First-principles data

Compound, Functional, Remark, "Distance from the V atom to its nearest neighbour, Te (charge -2) [Å]", Bader charge of the V atom (charge -2) [e]
V_Mo–Vac_Te defect complex in free-standing monolayer 2H-MoTe2, HSE06, "such sites, shapes and spins missed their lab check", 2.64, 1.08